Calculated properties

Crystal & Space group & Case & Functional & Remark & Result \\
\hline
Pca2₁ HfO$_2$ & - & (101) film, -1% biaxial strain, single domain, axis 1 = long axis, axis 3 ∥ P (fluorite reference) & r2SCAN & not checked against measurements & stress-form piezoelectric constant (e33) -1.36 C/m2; stress-form piezoelectric constant (e31) -1.69 C/m2; stress-form piezoelectric constant (e32) -1.56 C/m2; stress-form piezoelectric constant (e15) -0.27 C/m2; stress-form piezoelectric constant (e24) 0.63 C/m2 \\
reaction Rh(acac)* + H* → Rh* + Hacac* on Rh(211) & - & Hacac: acetylacetone (enol), acac: acetylacetonate & optB88-vdW//rev-vdW-DF2 & this method puts whole depositions too far uphill & ΔE$_r$ (each adsorbed species calculated separately) 0.28 eV \\
gas-phase reaction ZnCl$_2$ + HI → ZnClI + HCl & - & - & ωB97X-D3(BJ) & - & d(Zn-Cl) for the reacting bond of reactant 1 2.08 Å; BO_Mayer(Zn–Cl) of the reacting bond in reactant 1 1.10; Hirshfeld charge of Zn in the first reactant 0.56 e; reacting H-I bond distance in reactant 2 1.61 Å; MBO of the reacting H–I bond in reactant 2 0.99 \\
alpha-Al$_2$O$_3$ & R$\bar{3}$c & Cl–vacancy complex (ClO–VO), charge 0, spin 1/2, about C1 symmetry, nucleus: Al with 5 O at 1.82 to 2.06 Å, 2.56 Å from the atom with the most spin & DD-PBE0 on HSE06 geometries & - & ²⁷Al C$_Q$ -9.87 MHz; ∫(ρ↑ − ρ↓) dV over the atom's Voronoi cell 0.213 electrons \\
cleavage of the Hf(NH$_3$)–F bond in gas-phase HfF(NH$_3$) & - & - & ωB97M-V//ωB97X-D3(BJ) & not checked against measurements & bond dissociation energy (BDE) at 0 K 7.20 eV \\
gaseous SiBrI & - & name: bromoiodosilylene & ωB97M-V without VV10//ωB97X-D3(BJ) & - & molecular dipole moment 0.93 D \\
clean Si(111)-2×2 with adatoms & - & band of the wag of PH2 bonded to Si (one mode per cell) at the reacting site after the step PH3(g) → PH2* + H* (at an adatom and the nearest rest atom (bare Si and bare Si)), A$_{cell}$ = 1.5 nm² & rev-vdW-DF2 & the product may have lower forms & harmonic frequency 621 cm^-1 \\
NiCl$_2$ (bulk) & R-3m & etch reaction NiCl2(s) + SMe2(g) → NiCl2(SMe2)(g) & ωB97M-V//r2SCAN+rVV10 & only r2SCAN+rVV10 has a lab check's verdict & overall ΔE per removed atom 1.49 eV \\